Calculated properties

amorphous HfO2 with 6.7 OH per nm², H2O adsorbed on a full inhibitor layer of acetylacetone (enol) (bound by Hacac + OH* → C5H7O2* + H2O; 3.3 per nm²), 1.19 nm² cell / r²SCAN+rVV10 (remark: one patch of a glass that a learned potential made) / shortest distance from the molecule's O to the surface's Hf: 2.64 Å / shortest distance from the molecule's H to the surface's O: 1.96 Å / q_Bader of the adsorbed molecule: -0.01 e